According to LDA+U, V2TiSrO8 (space group P-3m1) (started as P-3) has a computed smallest valence-to-conduction band gap at the same k-point of 2.595 eV.